compound	system	method	E_vac(modified) − E_vac(unmodified), each relative to the potential deep in the slab [eV]
GaN(10-10) with one F on each top Ga and one H on each top N, after 6.1 N per nm² are each replaced by 3 F	0.99 nm² surface cell	r2SCAN+rVV10	0.34